Calculated properties

When a pair made of substitutional Y on the Hf site and Cu in an interstitial position (Y_Hf–Cu_i) in m-HfO2 (charge +1, spin 1/2, about C1 symmetry, nucleus: Cu with 4 O at 1.90 to 1.92 Å and 2 Hf at 2.55 Å, part of the defect and with the most spin) is calculated with DD-PBE0 on HSE06 geometries, the site spin magnetisation (Voronoi-cell integration) is 0.620 electrons.